First-principles data

[B2GP-PLYP-D3(BJ)//ωB97X-D3(BJ)] the gas-phase ion-pair formation e⁻ + GaH2(PH3) → GaH2⁻ + PH3⁺ + e⁻ (remark: not checked against measurements): thermodynamic threshold energy at 0 K = 9.11 eV
[CCSD(T)//ωB97X-D3(BJ)] gas-phase ion-pair formation e⁻ + Sn(OH)(OiPr) → Sn(OH)⁻ + OiPr⁺ (rearranged) + e⁻ (remark: not checked against measurements): thermodynamic threshold energy at 0 K = 8.51 eV
[CCSD(T)//ωB97X-D3(BJ)] gas-phase dissociative electron attachment e⁻ + Si(vinyl)Cl3 → SiCl3 + C2H3⁻ (remark: not checked against measurements): thermodynamic threshold energy at 0 K = 3.66 eV
[CCSD(T)//ωB97X-D3(BJ)] gas-phase ion-pair formation e⁻ + Mo(Me-amd) → Mo⁺ + Me-amd⁻ + e⁻, Me-amd: N,N'-dimethylacetamidinato (remark: not checked against measurements): thermodynamic threshold energy at 0 K = 8.09 eV
[ωB97M-V//ωB97X-D3(BJ)] gas-phase dissociative electron attachment e⁻ + MoCp(NH2)2 → Mo(NH2)2 + Cp⁻ (remark: not checked against measurements; a ground state's spin is unsure): thermodynamic threshold energy at 0 K = 1.67 eV
[CCSD(T)//ωB97X-D3(BJ)] gas-phase dissociative ionization e⁻ + PHEt → PH⁺ + C2H5 + 2 e⁻ (remark: not checked against measurements): thermodynamic threshold energy at 0 K = 12.84 eV
[PBE0-D3(BJ)//ωB97X-D3(BJ)] gas-phase dissociative electron attachment e⁻ + SnMe2Et → SnMe2 + C2H5⁻ (remark: not checked against measurements): thermodynamic threshold energy at 0 K = 1.87 eV
[B2GP-PLYP-D3(BJ)//ωB97X-D3(BJ)] gas-phase dissociative ionization e⁻ + TaEtCl → TaCl + C2H5⁺ + 2 e⁻ (remark: not checked against measurements; a ground state's spin is unsure; spin-contaminated): thermodynamic threshold energy at 0 K = 11.36 eV
[r2SCAN-D4//ωB97X-D3(BJ)] gas-phase dissociative electron attachment e⁻ + Al(iBu)Cl2 → AlCl2 + iBu⁻ (remark: not checked against measurements): thermodynamic threshold energy at 0 K = 3.20 eV
[r2SCAN-D4//ωB97X-D3(BJ)] the gas-phase ion-pair formation e⁻ + SiF2(OtBu) → SiF2⁻ + OtBu⁺ (rearranged) + e⁻ (remark: not checked against measurements): thermodynamic threshold energy at 0 K = 8.53 eV
[ωB97M-V//ωB97X-D3(BJ)] electron-impact cracking of CF3CHF gas to CF3CF⁺ + H + 2e⁻, parent molecule: 1,2,2,2-tetrafluoroethyl radical (remark: not checked against measurements): thermodynamic threshold energy at 0 K = 14.42 eV
[B2GP-PLYP-D3(BJ)//ωB97X-D3(BJ)] gas-phase Nb(OH)⁺ production via e⁻ + Nb(OH)2 → Nb(OH)⁺ + OH + 2e⁻ (remark: not checked against measurements): thermodynamic threshold energy at 0 K = 12.10 eV
[r2SCAN-D4//ωB97X-D3(BJ)] gas-phase dissociative ionization e⁻ + APTES → Si(OEt)3⁺ + NH2CH2CH2CH2 + 2 e⁻, parent molecule: (3-aminopropyl)triethoxysilane (remark: not checked against measurements): thermodynamic threshold energy at 0 K = 9.57 eV
[r2SCAN-D4//ωB97X-D3(BJ)] gas-phase reaction e + NbOF → NbO + F⁺ + 2e (remark: not checked against measurements): thermodynamic threshold energy at 0 K = 23.37 eV
[B2GP-PLYP-D3(BJ)//ωB97X-D3(BJ)] gas-phase ion-pair formation e⁻ + MeOCH2CH2OMe → CH2OMe⁺ + CH2OMe⁻ (rearranged) + e⁻, parent molecule: 1,2-dimethoxyethane (remark: not checked against measurements): thermodynamic threshold energy at 0 K = 8.57 eV
[CCSD(T)//ωB97X-D3(BJ)] gas-phase reaction e + MoHCl4 → MoHCl3 + Cl⁺ + 2e (remark: not checked against measurements): thermodynamic threshold energy at 0 K = 15.18 eV